{"compound": "TiHfPb2O6", "space_group": "Cm, #8", "system": "neutral oxygen vacancy (V_O) (site 1 of 4), 30-atom host supercell, chemical potentials taken from the elemental phases", "method": "BLYP", "remark": "doubtful: it includes the strain energy of another functional's geometry", "formation energy [eV]": 4.66}